Calculated properties

Al3B (P-3), non-spin-polarized by DFT-r2SCAN => calculated bandgap 0.00 eV
HgBeSe2 (R3m) by r2SCAN+rVV10 => calculated bandgap 0.66 eV